Simulation summary

Ge
functional: GGA-PBEsol
bulk elastic modulus: 67 GPa
lab value: bulk modulus 77.2 GPa (diamond, 298 K)

hcp Co (P63/mmc), (0001) surface, 9.9 Å film
functional: GGA-PBEsol
specific surface energy: 2.55 J m-2
lab value: Co (β (HCP), P63/mmc): mean surface energy 2.1 J/m²